Co6 Mo1 Ta1 [#123] / PET-OMat-S (machine-learned potential) / volume 11.8 Å3/atom
Al6PN5 [P31m] / PBEsol (remark: without LO-TO splitting) / highest phonon wavenumber at q = 0 (without LO–TO splitting) 715 cm-1